crystal	space group	case	functional	remark	E_vac − EF [eV]	experiment
ScCoC2	P4/nmm	(100) surface, 8.3 Å film	HSE	-	3.67	-
Pt3Pd	P63/mmc	(0001) surface, 4.6 Å film	r²SCAN	-	5.51	-
ytterbium boride (YbB₆)	Pm3̄m	(110) facet, 14.5 Å film	N12-SX	-	4.97	YbB6 (Pm-3m): work function = 3.13 eV (Richardson constant 2.5 A/cm2K2)
Ti-Pt-Zn compound Ti₅PtZn₂	I4/mmm	(100) facet, 3.8 Å film	HSE	-	3.86	-
titanium niobium carbide (Ti₃Nb₂C₄)	C2/m	(001) facet, 19.6 Å film	GGA-PBEsol	-	3.49	-
iridium silicide (Ir₂Si)	Pnma	(010) facet, 6.0 Å film	GGA-PBEsol	-	5.17	-
cobalt telluride (CoTe)	P4/nmm	2D sheet, 4 layers	r²SCAN	-	4.20	-
copper iron aluminum oxide (Cu₂FeAlO₄)	P3̄m1	(101̄0) facet, 9.8 Å film	GGA-PBEsol	doubtful: the run may have ended in a false, metastable or unconverged electronic or spin state	4.60	-
SnPb₂SSe₂	P3̄m1	(112̄0) facet, 6.3 Å film	LDA	-	4.29	-
Ca-Mg-Ga compound CaMg₅Ga₂	Immm	(100) facet, 10.1 Å film	r2SCAN+SOC	-	3.42	-
La-Y-Ag compound LaYAg₂	P4/mmm	(110) facet, 10.3 Å film	GGA-PBEsol	-	3.04	-
La-Rh-Pt-Al compound LaRhPtAl₂	P4/nmm	(100) facet, 4.3 Å film	GGA-PBEsol	-	2.82	-
Ca3MgIn	Cmcm	(001) surface, 8.2 Å film	r²SCAN	-	3.19	-
calcium aluminum silicide (Ca₂AlSi)	-	(010)-oriented slab, about 11 Å thick (on the ordered crystal's own axes)	GGA-PBEsol	-	3.34	-
tantalum tin platinum selenide (TaSn₂PtSe₈)	Pm	2D sheet, 1 layer	rVV10	-	5.40	-
zirconium tantalum carbide (ZrTa₂C)	Cmmm	(100) facet, 9.6 Å film	PBEsol+SOC	-	4.42	-
zirconium titanium molybdenum carbide (ZrTiMo₂C₄)	C2/m	(010) facet, 4.6 Å film	v2-sregTM	-	4.03	-
barium gadolinium oxide (BaGdO₂)	R3̄m	(112̄0) facet, 7.1 Å film	HSE	-	2.46	-
Hf-Zr-Mo compound HfZrMo	-	(100)-oriented slab, about 8 Å thick, with Ti for the outermost Zr	HISS	-	3.28	-
lanthanum arsenide (LaAs₂)	P2₁/c	(010) facet, 10.2 Å film	r²SCAN	doubtful	3.34	-
AgCu7	-	(100) film, about 7 Å thick, with Rh for the outermost Ag	LDA	-	4.96	-
Ga4AlSb5	I-4m2	(100) surface, 6.5 Å film	GGA-PBEsol	doubtful	4.67	-
hafnium titanium nitride (HfTiN)	C2/m	(001) facet, 14.5 Å film	HSE	-	3.80	-
Rh-Ni compound Rh₃Ni	Pmmm	(110) facet, 8.6 Å film	r²SCAN	-	5.14	-
Co5Al	P-62m	(10-10) surface, 7.4 Å film	r²SCAN	-	4.53	-
Ni-Cu-Al compound Ni₄CuAl₅	P4/mmm	(110) facet, 8.2 Å film	BEEF-vdW	-	4.89	-
Y-Ru-Al-Sn compound Y₃RuAl₃Sn₂	P6̄2m	(101̄0) facet, 12.4 Å film	vdW-DF2	-	3.07	-
Ti-Bi compound Ti₂Bi	I4/mmm	(100) facet, 10.2 Å film	HSE	-	3.98	-
eta-Sn₄Au	Ccce	(001) facet, 9.8 Å film	optB88-vdW	-	4.42	-
Pd-Cu compound Pd₈Cu	I4/mmm	(110) facet, 5.8 Å film	HISS	-	5.10	-
TeAsCl	-	Cl-site O (O_Cl) in a sheet, 1 in 12	r²SCAN	doubtful	5.39	-
Cu-Al compound Cu₂Al	I4₁/amd	(001) facet, 11.1 Å film	HISS	-	4.44	-